Calculated properties

Within TM, a neutral Te self-interstitial (Te_i) in GeBi2Sb2Te7 (space group P-3m1) (36-atom cell, chemical potentials of the pure elements) (remark: doubtful: it includes the strain energy of another functional's geometry) is found to have a formation energy E_f of 1.24 eV.

Within DFT (PBEsol), Mg-site Mn (Mn_Mg) in B2 TbMg (doped with 12.5% manganese) is found to have an a of 3.713 angstrom, an average distance from the dopant site to its 8 nearest neighbors of 3.105 angstrom and an atomic volume change ΔΩ/Ω0 of -3.984 %.

Within HSE12, the B8 AlP(10-10) surface (15.5 Å slab) is found to have a mean density of states in a window of roughly ±0.2 eV centred on EF of 0.078 states/eV per atom.

A neutral Ta antisite on the Pt site (Ta_Pt) in PtTa (space group P4/nmm) (32 atoms per supercell) was studied in DFT-LDA, where its mean density of states in a window of roughly ±0.4 eV centred on EF equals 0.629 states/eV per atom.

Rh-site Ir (Ir_Rh) in RhMnNb6 (space group Pm-3) (1 out of 4) was studied in MS-B86bl, where its mean density of states in a window of roughly ±0.4 eV centred on EF equals 0.856 states/eV per atom.

A 2D sheet of YSI was studied in HSEsol, where its EA equals 3.62 eV.

Within r2SCAN meta-GGA, Te substituting for V in ZnV2O6 (space group C2) (1 in 8) is found to have a net spin magnetisation per cell of 0.998 μB and a maximum local spin moment of 0.150 μB.

Ta-site Ti (Ti_Ta) in AlPt9Ta2 (space group P4/mmm) (1 out of 4) was studied in r2SCAN meta-GGA, where its energy of substitution equals -1.37 eV.

Al3NiTa2 (space group P6_3/mmc) was studied in DFT (PBEsol), where its lowest zone-center optical phonon frequency (negative if imaginary) equals 112.6 cm⁻¹.

Within MACE-MPA-0 (machine-learned potential), Na-site Sr (Sr_Na) in SnAgBaNaSe4 (space group I-4) (1 out of 4) is found to have an energy of substitution of -1.49 eV.

A neutral Ca antisite on the La site (Ca_La) in RuY2LaCa (space group P4/mmm) (30 atoms per supercell) was studied in AM05, where its mean density of states in a window of roughly ±0.4 eV centred on EF equals 0.965 states/eV per atom.

Al2Ga3InN6 (space group P31m) was studied in HSE06 hybrid DFT, where its a equals 5.569 angstrom and its c-axis length equals 5.183 angstrom.

the theta-Ga2Cu(001) surface (11.5 Å slab) was studied in v2-sregTM, where its mean density of states in a window of roughly ±0.2 eV centred on EF equals 0.404 states/eV per atom.

Co substituting for Cr in ScMoCr4 (space group F-43m) (6.25% Co) was studied in HSE06 hybrid DFT, where its mean density of states in a window of roughly ±0.4 eV centred on EF equals 0.535 states/eV per atom.

Within r2SCAN meta-GGA, a 2D sheet of SnTiZr2Te8 (space group P2/m) (number of layers: 2) is found to have a work function Φ of 5.30 eV.

Within AM05, GaPt2Si (space group P2_1/m) is found to have a mean density of states in a window of roughly ±0.4 eV centred on EF of 0.237 states/eV per atom.

Hg2SeTe (space group R3m) was studied in AM05 (remark: doubtful: it includes the strain energy of another functional's geometry), where its ΔEf equals -0.19 eV atom⁻¹.

Ti-site Zr (Zr_Ti) (next to 3 In, 8 Pd and 3 Ti) in InPd3Ti2 (space group P-3m1) (1 out of 12) was studied in PET-MAD-S 1.6 (machine-learned potential), where its energy of substitution equals -0.30 eV.

Within DFT-LDA, Au2Y3Ge4 (space group C2/m) is found to have a mean density of states in a window of roughly ±0.2 eV centred on EF of 0.403 states/eV per atom.

Within r2SCAN meta-GGA, the (11-20) surface of LiNbO2 (space group R3m) (10.1 Å film) is found to have an E_surf of 2.43 J/m^2.

A substitutional Re dopant (Re_Au) in bcc Au (1 out of 32) was studied in r2SCAN meta-GGA, where its a equals 3.276 angstrom, its average distance from the dopant site to its 8 nearest neighbors equals 2.806 angstrom and its atomic volume change ΔΩ/Ω0 equals -0.226 %.

the PtSbAs(001) surface (space group P2_1/c) (6.3 Å slab) was studied in r2SCAN meta-GGA, where its E_surf equals 0.82 J/m^2.

Within HSE06 hybrid DFT, the NiSn2F6(10-10) surface (space group P-3) (20.3 Å slab) is found to have a maximum local spin moment of 1.802 μB.

The (001) surface of Sr2PtI (space group P21/m) (9.0 Å film) was studied in r2SCAN meta-GGA, where its work function Φ equals 2.96 eV.

The (100) surface of VRu4Ge3 (space group I4/mmm) (10.6 Å film) was studied in r2SCAN meta-GGA (remark: doubtful), where its mean density of states in a window of roughly ±0.2 eV centred on EF equals 0.327 states/eV per atom.

A neutral S vacancy in a sheet of Hf2TiS6 (36-atom cell) was studied in HISS, where its ionization potential (IP) equals 7.00 eV.

Within rVV10, Sn4ZrS10 (space group C2/m) (remark: doubtful) is found to have an electron effective mass m* of 0.76 m_0.

Within DFT (PBEsol), a thin film exposing the (0001) face of AlFe2 (thickness ≈ 10 Å, indexed as {111} in the underlying cubic cell, Mn substituted for the outermost Fe) is found to have an average nearest-neighbor distance ⟨dNN⟩ of 2.438 angstrom, a geometric thickness (center to center of the outermost atoms) of 9.289 angstrom and a nearest-neighbour separation between a substitutional atom and the host film of 2.448 angstrom.

Within MACE-MPA-0 (machine-learned potential), Ga substituting for Pb (next to 3 S and 3 Se) in Pb4S2SeTe (space group R-3m) (1 in 16) is found to have an energy of substitution of 0.55 eV.

the Al4GaN2As3(11-20) surface (space group R3m) (7.3 Å slab) was studied in DFT (PBEsol) (remark: doubtful: the cells may differ in a second way, such as a distortion that only some of them made, so their differences needn't come from the stated change), where its E_surf equals 0.18 J/m^2.

Within r²SCAN+D3(BJ), Zr-site Sc (Sc_Zr) in Ag3Zr2 (space group I4/mmm) (1 out of 10) is found to have a mean density of states in a window of roughly ±0.4 eV centred on EF of 0.443 states/eV per atom.

Sb-site Ge (Ge_Sb) in Al3GaN2Sb2 (space group Cmm2) (1 out of 8) was studied in PET-MAD-S 1.6 (machine-learned potential), where its energy of substitution equals 0.24 eV.